Simulation summary

We ran HISS on V_O near the a-HfO2/a-InGa3Zn2O8 interface (layer: amorphous HfO2, distance from interface 2: 2.0 Å, bonded atoms: 3 Hf) (remark: one site in one model; one charge is only metastable; a charge may be bound only by the small cell; the same calculation in HSE06 missed its lab check) and found that its +1/0 trap level above the valence band edge of amorphous InGa3Zn2O8 is 4.50 eV.
When the reaction HCl(g) → HCl(surface, split or whole) on initially clean anatase TiO2(101) after adsorption of 1.7 HCl/nm² (surface unit cell of 1.16 nm²) is calculated with rev-vdW-DF2//r2SCAN+rVV10 (remark: not checked against measurements), the coverage-averaged reaction energy, 0 → this coverage is -0.98 eV and the average ΔE of reaction over the coverage range from 0.9 per nm² to the present coverage is -1.06 eV.
When a single Ni adatom on Cu(100) is calculated with transition-state theory on PBEsol with r2SCAN+rVV10's prefactor (remark: the same calculation in r2SCAN+rVV10 missed its lab check on barriers; the prefactor is assumed, and may be tenfold off), the rate constant kex(25 °C) per path for exchange with a surface atom is 0.20 s⁻¹, the rate constant kex(100 °C) per path for exchange with a surface atom is 92 s⁻¹, the rate constant kex(250 °C) per path for exchange with a surface atom is 100000 s⁻¹ and the rate constant kex(400 °C) per path for exchange with a surface atom is 4.8e+06 s⁻¹.
We ran r2SCAN+rVV10//rev-vdW-DF2 on CH3C(a) → CH3(a) + C(a), NbSi2(10-12), Si termination (remark: the same calculation in rev-vdW-DF2 missed its lab check; the surface itself rearranges) and found that its activation energy from the adsorbed reactant is 2.29 eV.